Na2Sb2(C2O4)F6 (C2/c), electrons by r2SCAN with spin–orbit coupling (remark: The electrons are so heavy that they may hop rather than move in bands, which the calculation assumes) -> (S²σ/τ)_max at T = 300 K 4.2 ×10¹⁰ W/(m K² s), (S²σ/τ)_max at T = 600 K 4.5 ×10¹⁰ W/(m K² s), (S²σ/τ)_max at T = 900 K 4.0 ×10¹⁰ W/(m K² s)
Ir2ZrIn (I4/mmm) by PBEsol with spin–orbit coupling -> superconducting Tc (mu* = 0.10) 0.00 K, superconducting Tc (mu* = 0.16) 0.00 K
Ag2Te (P2_12_12_1, No. 19) by r2SCAN with spin–orbit coupling (remark: The undoped crystal's own electrons and holes change the coefficient by 10 μV/K or more up to 10²⁰ per cm³ at 300 K, up to 10²⁰ at 600 K and up to 10²⁰ at 900 K, and the second set's often at heavier doping and lower temperature too. Those values, of which some even have their sign reversed, hang on the overlap, and on giving electrons and holes the same relaxation time. r2SCAN can close a real gap. HSE06 gives these bands no gap) -> intrinsic conductivity normalised by the relaxation time τ at 300 K 4.9 ×10¹⁸ per Ω m s, intrinsic conductivity normalised by the relaxation time τ at 600 K 5.8 ×10¹⁸ per Ω m s, intrinsic conductivity normalised by the relaxation time τ at 900 K 7.1 ×10¹⁸ per Ω m s
Ba2ZrTiO6 (Fm-3m, No. 225), 300 K by DFT-r2SCAN -> 3rd-order/2nd-order force ratio in percent for thermal displacements with classical statistics 13, four-phonon percentage of the total scattering rate of heat-carrying phonons 12, wave-like tunneling share of κL in percent 11
Y2ZnS4 (Pnma), electrons by r2SCAN with spin–orbit coupling -> thermopower at 600 K for a doping level of 1e+18 cm⁻³ -659 μV K⁻¹, thermopower at 600 K for a doping level of 1e+19 cm⁻³ -462 μV K⁻¹, thermopower at 600 K for a doping level of 1e+20 cm⁻³ -270 μV K⁻¹, thermopower at 600 K for a doping level of 1e+21 cm⁻³ -98 μV K⁻¹
ZrSn2Se4 (Pbam, No. 55), 300 K by r2SCAN+rVV10 -> 50% quantile of the κL-weighted phonon frequency distribution 43 cm-1, 90% quantile of the κL-weighted phonon frequency distribution 132 cm-1
SrMg2As2 (P-3m1, No. 164), 600 K by r2SCAN+rVV10 -> 3rd-order/2nd-order force ratio in percent for thermal displacements with classical statistics 25, four-phonon percentage of the total scattering rate of heat-carrying phonons 14, wave-like tunneling share of κL in percent 3
FeU2S5 (C2/c, No. 15), 300 K by DFT-r2SCAN -> ω at 50% κph accumulation (100 nm grains) 45 cm-1, ω at 90% κph accumulation (100 nm grains) 132 cm-1
Ca2Pt3Si (R-3m, No. 166) by PBEsol with spin–orbit coupling -> electron-phonon coupling parameter λep 0.42, share of the total EPC constant due to the three lowest-frequency phonon branches 26 %, Tc 0.40 K, superconducting critical temperature Tc (anisotropic calculation) 0.54 K, McMillan superconducting critical temperature 0.47 K, Tc (Allen-Dynes) 0.48 K
ordered Ba0.5Sr0.5Te (R-3m, No. 166) by r2SCAN with spin–orbit coupling -> intrinsic conductivity normalised by the relaxation time τ at 900 K 0.00019 ×10¹⁸ per Ω m s
K6MgBr8 (Fm-3m, No. 225) by r2SCAN+rVV10 -> potassium phonon band centre 115 cm-1, magnesium phonon band centre 198 cm-1, bromine phonon band centre 85 cm-1
MgHg2Te3 (Cc, No. 9), 300 K by r2SCAN+rVV10 -> median free path of the heat carriers 19 nm, κ-weighted median phonon speed 1.2 km s⁻¹, median relaxation time of heat-carrying phonons 14 ps
KCuO (I4/mmm, No. 139) by DFT-r2SCAN -> potassium phonon band centre 131 cm-1, copper phonon band centre 174 cm-1, oxygen phonon band centre 410 cm-1
scheelite-type BaMoO4 (I41/a), at 600 K by DFT-r2SCAN -> κph 1.4 W m-1 K-1, κ_lat without phonon-isotope scattering 1.4 W m-1 K-1, lattice thermal conductivity at a crystallite size of 100 nm 1.3 W m-1 K-1, lattice component of thermal diffusivity 0.62 mm²/s, CV/V 2.27 MJ/(m³ K), anharmonic linewidth/frequency (heat-capacity-weighted, %) 5.4
GaSnF5 (C2/c, No. 15) by DFT-r2SCAN (remark: has imaginary modes) -> most negative phonon frequency -71 cm-1, frequency of the highest phonon mode 595 cm-1, zone-center wavenumber νLO of the highest longitudinal mode 595 cm-1
BaCa2SbP (P4mm, No. 99) by r2SCAN+rVV10 -> gravimetric heat capacity at constant volume (298 K) 0.319 J/(g K)